First-principles data

Within r²SCAN+rVV10, NiSi$_2$(110)/AlP(110) (remark: this method failed a lab check: work of separation) is found to have a work of separation of 1.65 J/m2.
Within r²SCAN+rVV10, trigonal La$_2$O$_3$(01-11)/Ac$_2$O$_3$(01-11) is found to have a work of separation of 1.87 J/m2, a smallest cross-interface atomic separation of 2.37 Å and an interfacial dipole energy of 0.0541 eV.